Crystal; Functional; Remark; Singlet TS enthalpy relative to isolated reactants (T = 298 K) [kJ/mol]
gas-phase ligand exchange between WF6 and SiH2Cl2 to form WHF5 and SiHCl2F; r2SCAN-D4//ωB97X-D3(BJ); not checked against measurements; 94.7